DFT results

DFT-HSE06 gives Ru3TiB [Pm-3m, cubic] (remark: doubtful: it includes the strain energy of another functional's geometry) a formation energy of -0.46 eV per atom.
DFT-PBEsol gives NaAlSbH [P63mc] an elastic constant C13 of 12.49 GPa, an elastic constant C33 of 33.89 GPa, an elastic constant C44 of 14.04 GPa, a Poisson's ratio (Hill average) of 0.233, a longitudinal speed of sound in a polycrystal of 4.055 km/s and a transverse speed of sound in a polycrystal of 2.393 km/s.
DFT-PBEsol predicts that PbMgCs2Se4 [I-42m, tetragonal] has a bulk modulus of 20 GPa.
DFT-HSE06 gives CoB (cobalt monoboride) [Pnma, orthorhombic] (-1.5% biaxial strain in the (010) plane) a lowest optical phonon at the zone centre (negative if imaginary) of 199.5 cm⁻¹.
DFT-HSE06 predicts that Zn2MgSe3 [P6_3mc, hexagonal] (remark: doubtful: it includes the strain energy of another functional's geometry) has a formation energy of -1.04 eV per atom.
DFT (LDA) gives Ru3MnSc2Si4 [C222, orthorhombic] a density of states within about 0.4 eV of the Fermi level of 0.675 states/eV per atom, a spin polarisation near the Fermi level of -14.05 % and a largest spin moment on one atom of 2.116 μB.
evGW0@r2SCAN predicts that Be3HgS2Se2 [Pmm2, orthorhombic] (+1.6% biaxial strain in the (001) plane) has a theoretical smallest direct gap of 2.872 eV.
DFT-PBEsol gives Pb5CdS2Se4 [P1, triclinic] (remark: doubtful) a hole mass (harmonic mean over directions) of 0.213 m_e.
MACE-MPA-0 (machine-learned potential) predicts that NiIrMnTa [Pmmm, orthorhombic] has a volume of 13.9 Å³ per atom.
WC predicts that Ru7Mo [Fmm2, orthorhombic] has a density of states within about 0.2 eV of the Fermi level of 0.783 states/eV per atom.
DFT-PBEsol gives Ge3SnC4 [P-6m2, hexagonal] a theoretical smallest direct gap of 0.724 eV.
DFT-r2SCAN predicts that PtMoO4 [I4_1md, tetragonal] has a volume of 11.2 Å³ per atom.
PET-OMat-S (machine-learned potential) predicts that InAl3P2Sb2 [R3m] has an elastic constant C44 of 27.14 GPa, a Poisson's ratio (Hill average) of 0.267, a Vickers hardness (empirical estimate) of 4.670 GPa, a longitudinal speed of sound in a polycrystal of 4.997 km/s, a transverse speed of sound in a polycrystal of 2.818 km/s and an elastic Debye temperature of 312.2 K.
r2SCAN+D3(BJ) gives ZnPt2Au [I-4m2, tetragonal] (-3% biaxial strain in the (001) plane, other dimensions held) a density of states within about 0.2 eV of the Fermi level of 0.540 states/eV per atom, a mean Fermi velocity of 4.664 10⁵ m/s, an energy relative to the unstrained cell of 40.94 meV/atom and a mean in-plane stress, positive in tension of -15.74 GPa.
DFT-PBEsol predicts that HfNb3Zn4 [I4/mmm] has a lowest optical phonon at the zone centre (negative if imaginary) of 32.59 cm⁻¹.
DFT-PBEsol predicts that In3Cd2NaBa6 [Immm, orthorhombic] (+1% biaxial strain in the (010) plane) has a density of states within about 0.4 eV of the Fermi level of 0.804 states/eV per atom, an energy relative to the unstrained cell of 0.893 meV/atom and a mean in-plane stress, positive in tension of 0.346 GPa.
WC gives Y2RuAl [P4/mmm] a density of states within about 0.2 eV of the Fermi level of 0.531 states/eV per atom and a mean Fermi velocity of 4.729 10⁵ m/s.
PBEsol+DMFT gives In3CdRh2 [Fmmm, orthorhombic] a largest lasting moment of a d shell in the paramagnet of 0.049 μB, a largest instantaneous moment of a d shell of 1.123 μB and a mass enhancement of the quasiparticles of 1.064.
SCAN+rVV10 predicts that PtCaH2 [R-3m, rhombohedral] has a theoretical smallest direct gap of 1.089 eV.
MACE-MPA-0 (machine-learned potential) predicts that TiCuAl4 [P4/mmm] has a lowest optical phonon at the zone centre (negative if imaginary) of 154.9 cm⁻¹.
DFT-PBEsol gives TaPd2P2 [P-3m1] a resistivity times mean free path, ρλ (in the basal plane) of 11.96 10⁻¹⁶ Ω m², a resistivity times mean free path, ρλ (along c) of 10.11 10⁻¹⁶ Ω m², a Poisson's ratio (Hill average) of 0.373, a longitudinal speed of sound in a polycrystal of 5.097 km/s, a transverse speed of sound in a polycrystal of 2.294 km/s and an elastic Debye temperature of 309.7 K.
r2SCAN+rVV10 predicts that HgCdSb4S8 [C2/m, monoclinic] has a volume of 24.6 Å³ per atom.
DFT-PBEsol predicts that Pt4S2SeOTe4 [Cm] (remark: doubtful: it includes the strain energy of another functional's geometry) has a formation energy of -0.28 eV per atom.
DFT-r2SCAN predicts that AsGa3N4 [R3m, rhombohedral] has a volume of 12.5 Å³ per atom.